Simulation summary

Fe on B's site in free-standing monolayer h-BN / r2SCAN+rVV10 with spin–orbit coupling (remark: the conduction band edge is a weakly bound state; such values missed their lab check) / E_CBM - E(0/1+): 5.43 eV / E_CBM - E(1-/0): 1.87 eV
heavily doped AlP (F-43m) with 1.56% substitution of P by C ([C] = 3.8×10²⁰ cm⁻³), neutral dopants in a periodic supercell, undoped r2SCAN lattice parameters / r2SCAN meta-GGA (remark: not checked against measurements) / mean linear eigenstrain of the cell: -0.267 % / fractional lattice constant change divided by dopant number density: -7.03 Å³ / computed strain-only band gap change ΔEg on doping: -0.014 eV
hydrogen interstitial (H_i) in the vicinity of the monolayer WSe₂/a-Al₂O₃ interface, within amorphous Al₂O₃, 4.8 Å off interface 1, attached to 1 O in charge state q = +1, to 2 Al in charge state q = -1 / TASK (remark: one site in one model; includes a wider rearrangement of the stack; its depth differs with its charge; the same calculation in HSE06 missed its lab check) / Et − EV (+1/-1, ML WSe₂): 1.31 eV
InAs (110) surface, otherwise clean, reaction AsH2C(CH3)3(g) + CH3* → AsHC(CH3)3* + CH4(g) (exchange with a surface group; the molecule's H atom bonds to the surface group's C atom, and the rest of the molecule stays on the surface) at a surface In atom, H adsorbed on a neighbouring As atom, 1.57 nm² slab cell / RPBE//r2SCAN+rVV10 (remark: not checked against measurements) / transition-state energy relative to the adsorbed state: 1.12 eV / TS energy vs. separated reactants: 1.05 eV / barrier for the back reaction of the adsorbed products: 1.62 eV
α-Al₂O₃(0001) chlorinated to 5.1 terminal Cl and 5.1 bridging OH per nm², C atom (in C2H5Zn; bonded to 3 H and C) of the adsorbed product of the step O-H* + ZnEt2 → O-ZnEt* + C2H6, surface coverage 0.73 nm⁻² / r2SCAN ΔSCF on r2SCAN+rVV10 geometries (remark: not checked against measurements; the product may have lower forms) / C 1s CLS referenced to C bonded to 3 H and C in the free ZnEt2 molecule: -0.43 eV / initial-state part of the C 1s shift (relative to C bonded to 3 H and C in gaseous ZnEt2): 0.58 eV / ΔBE_fs of C 1s referenced to C bonded to 3 H and C in gaseous ZnEt2: -1.01 eV
GaAs, pair made of a Be-for-Ga substitution and an As vacancy defect, lowest-energy configuration for each charge state / HSE06 hybrid DFT / relaxation volume for q = +2, EF at the VBM: 11.2 Å³ / Ω_rel for q = +2 with EF at the conduction-band minimum: 48.7 Å³ / sensitivity of the defect formation energy to biaxial tensile strain in the (001) plane, charge state +2, electron chemical potential at the VBM: -58 meV/% / strain derivative of the defect formation energy for uniaxial stress along [110] (tensile strain positive), charge state +2, EF at the VBM, minimum over defect orientations: -33 meV/% / formation energy change per unit tensile strain under [110] uniaxial stress, highest value over orientations, q = +2, EF at the valence band maximum: -24 meV/%
outward diffusion of H at the ferromagnetic Co(0001) surface, the most weakly bound atom of an adsorbed layer of 10.5 H atoms/nm² (5 per cell), with the others left on the surface, from its most stable site 2.15 to 4.3 Å deep to that up to 2.15 Å deep, no tunneling / BEEF-vdW + harmonic transition-state theory on rescaled rev-vdW-DF2 geometries and vibrations (remark: not checked against measurements) / log₁₀(k/s⁻¹) at 200 °C: 6.2 / log₁₀(k/s⁻¹) at 300 °C: 7.4 / log₁₀(k/s⁻¹) at 400 °C: 8.3
HfZrO4 [Pc], Sc on Hf's site next to interstitial H, an ordered alloy, in its lowest form at each charge / HSE06 hybrid DFT (remark: not checked against measurements) / minimum principal component of the elastic dipole tensor, charge state -2, Fermi level at the valence band maximum (positive for expansion): -2.4 eV / intermediate principal value of the force dipole tensor (elastic dipole, positive for dilation of the crystal) in the -2 charge state, EF at the valence band top: 7.8 eV / maximum eigenvalue of the elastic dipole tensor Pij for q = -2 and EF = E_VBM (positive = expansive): 12.1 eV